MoSCl (space group F-43m)
functional: r²SCAN
density ρ: 4.67 g/cm^3
energy above the convex hull of competing phases: -22 meV/atom
cohesive energy: 4.37 eV per atom

CsMnSbSe4 (space group No. 82)
functional: r²SCAN
density ρ: 4.19 g/cm^3
cohesive energy: 3.09 eV per atom